Simulation summary

At the ωB97X-D3(BJ) level, the gas-phase insertion AlH(CH3)2 + SiH2 → Al(SiH3)(CH3)2 shows a Hirshfeld partial charge on Al in the reaction product of 0.51 e and a Hirshfeld partial charge on Si in the reaction product of 0.09 e.

At the ωB97X-D3(BJ) level, the bimolecular gas-phase insertion step SiCl2 + AlH(CH3)2 → Al(SiHCl2)(CH3)2 shows a Hirshfeld partial charge on Al in the reaction product of 0.51 e and a Hirshfeld partial charge on Si in the reaction product of 0.18 e.